Simulation summary

1. monoclinic Mn2Fe [C2/m]: PBEsol+DMFT largest lasting moment of a d shell in the paramagnet 0.375 μB, largest instantaneous moment of a d shell 2.075 μB, mass enhancement of the quasiparticles 1.488
2. orthorhombic TaPt2Ni [Pmmn], (1 0 0) surface, 6.6 Å thick film: HSEsol+SOC (remark: doubtful: it includes the strain energy of another functional's geometry) surface energy 2.4 J/m2
3. CaGa2As2O7 [R32]: HSE06 mean electron mass 1.52 m_e
4. trigonal PbZnSeTe [P3m1]: PET-OMat-S+D3(BJ) (machine-learned potential) energy of formation -0.3 eV/atom